First-principles data

Compound & Case & Theory & Remark & Mean bond distance around Be [Å] & Shortest Be bond length [Å] & Be effective coordination number & Maximum Be displacement from the ideal position [Å] & Mean bond distance around Sr [Å] & Shortest Sr bond length [Å] \\
\hline
rock-salt SrO with 4 Be for Sr in 16 formula units & one quasi-random cell, stress-free, space group P1 & r²SCAN+rVV10 & not checked against measurements & 1.577 & 1.518 & 3 & 1.61 & 2.520 & 2.358 \\